DFT results

crystal & symmetry & functional & result \\
\hline
Rb2EuCdBi2 & P-4m2 & r2SCAN+rVV10 & magnitude of ms(Eu) with SOC 6.84 μ_B \\
trigonal CdPdNpO6 & P-31c, trigonal & r²SCAN & magnitude of ms(Np) with SOC 0.95 μ_B \\
tetragonal Na2SrU2O7 & I4/mmm, tetragonal & r2SCAN+U & magnitude of ms(U) with SOC 0.81 μ_B \\
NiRh2Pt5 & Fmmm & r²SCAN & magnitude of ms(Ni) with SOC 1.06 μ_B; magnitude of ms(Rh) with SOC 0.94 μ_B; magnitude of ms(Pt) with SOC 0.36 μ_B; total spin moment M_spin with spin–orbit coupling (SOC) 4.54 μB per formula unit \\
TiTa2Be9 & R-3m & r²SCAN & magnitude of ms(Ti) with SOC 0.24 μ_B \\
tetragonal Rb3Re2NCl10 & I4/mmm, tetragonal & r2SCAN+rVV10 & magnitude of ms(Re) with SOC 0.76 μ_B; magnitude of ms(N) with SOC 0.27 μ_B \\
tetragonal EuOI & P4/nmm, tetragonal & r2SCAN+rVV10 & magnitude of ms(Eu) with SOC 6.02 μ_B; total spin moment M_spin with spin–orbit coupling (SOC) 6.02 μB per formula unit \\
trigonal RaCoOsO6 & P312, trigonal & r2SCAN+U & magnitude of ms(Os) with SOC 0.40 μ_B \\
monoclinic Pb2AuBr6 & P21/c, monoclinic & r2SCAN+rVV10 & magnitude of ms(Au) with SOC 0.37 μ_B \\
tetragonal HfCo2Ni & P4/mmm, tetragonal & r²SCAN & magnitude of ms(Hf) with SOC 0.22 μ_B; magnitude of ms(Co) with SOC 1.28 μ_B; total spin moment M_spin with spin–orbit coupling (SOC) 1.83 μB per formula unit \\
monoclinic Na4LiOsO6 & C2/m, monoclinic & r²SCAN & magnitude of ms(Os) with SOC 0.37 μ_B \\
Ba2CuTeO6 & P-1 & r²SCAN & magnitude of ms(Cu) with SOC 0.64 μ_B \\
tetragonal YbRuIrGe2 & I-4m2, tetragonal & r²SCAN & magnitude of ms(Yb) with SOC 0.18 μ_B; total spin moment M_spin with spin–orbit coupling (SOC) 0.21 μB per formula unit \\
Y3Ni2Sn2 & Immm & r²SCAN & magnitude of ms(Ni) with SOC 0.45 μ_B \\
rhombohedral Fe2Sn(PO4)3 & R-3c, rhombohedral & r2SCAN+U & magnitude of ms(Fe) with SOC 3.99 μ_B; magnitude of ms(Sn) with SOC 0.21 μ_B \\
orthorhombic TlBa2Cu2CmO7 & Pmm2, orthorhombic & r²SCAN & magnitude of ms(Cu) with SOC 0.47 μ_B; Cm spin moment magnitude (with SOC) 6.27 μ_B \\